Computed values

1. SrCl2F4 in Fddd: PBE0 (remark: without LO-TO splitting) highest Γ-point phonon frequency 511 cm⁻¹
2. Bi2Ba4Te(213) surface in I-42d: r²SCAN+rVV10 surface formation energy 0.61 J m⁻²